Q: What does r2SCAN give for LaRuIn in C2/m?
A: The nearest neighbours (La–Ru) is 2.44 Å and the nearest neighbours (Ru–In) is 2.74 Å.

Q: What does r2SCAN give for ZnIrRhCa₂ in Imm2?
A: The volume is 20.3 Å³/atom.

Task: estimate the r2SCAN shifted to the HSE06 gap result for LiNbO3-type LiOsO3 in R3c.
Answer: refractive index at 589 nm (across c) 5.67 and refractive index at 589 nm (along c) 6.57

Task: estimate the r2SCAN result for Sn₅Ni₂La₄ in C2/m.
Answer: mean Bader charge (La) 1.36 e, mean Bader charge (Ni) -0.60 e and mean Bader charge (Sn) -0.84 e

Task: estimate the r2SCAN result for Pd₆Sr₂Sb in C2/m.
Answer: states at the Fermi level per eV per atom of its element (Sr 4d) 0.28, states at the Fermi level per eV per atom of its element (Pd 4d) 0.35, states at the Fermi level per eV per atom of its element (Sb 5s) 0.081 and states at the Fermi level per eV per atom of its element (Sb 5p) 0.83

Task: estimate the r2SCAN result for TaTi₂B₄ in Immm.
Answer: interband ε2 (0.5 eV) 26, interband ε2 (0.75 eV) 29, interband ε2 (1 eV) 29, interband ε2 (1.25 eV) 28, interband ε2 (1.5 eV) 26 and interband ε2 (2 eV) 21

Q: What does r2SCAN + spin-orbit coupling give for LaK₃Si₂O₇ in P6₃/mmc?
A: The valence spin splitting is 0.00 meV, the valence spin splitting coefficient α is 0.00 eV Å, the conduction spin splitting is 0.00 meV and the conduction spin splitting coefficient α is 0.00 eV Å.

Q: What does r2SCAN shifted to the HSE06 gap give for In₅RbS₈ in C2/m?
A: The computed onset above band gap is 0.37 eV, the onset of direct absorption at 10 per μm is 3.02 eV, the direct absorption at 589 nm is 0.00 per μm and the efficiency of an ideal solar cell 0.5 μm thick by direct absorption is 7.6 %.

Q: What does HSE06 give for PtCo₂S₄ in Fd-3m?
A: The computed band gap with spin-orbit coupling is 0.00 eV.

Task: estimate the r2SCAN + spin-orbit coupling result for Bi₂Sr₃Na₃P in P-62m.
Answer: valence spin splitting 0.00 meV and conduction spin splitting 0.00 meV

Task: estimate the r2SCAN+rVV10 shifted to the HSE06 gap result for NaC₁₀NF₁₄ in P-1.
Answer: onset of direct absorption at 1 per μm 5.51 eV, computed onset above band gap 0.40 eV, onset of direct absorption at 10 per μm 5.66 eV, direct absorption at 589 nm 0.00 per μm and efficiency of an ideal solar cell 0.5 μm thick by direct absorption 0.0 %

Task: estimate the r2SCAN result for cubic double perovskite Sr2CdWO6 in Fm-3m.
Answer: shear modulus 49.7 GPa, Young's modulus 133 GPa, Poisson ratio 0.34, density 6.77 g/cm³, hydrostatic bulk modulus 141 GPa and universal anisotropy index 0.86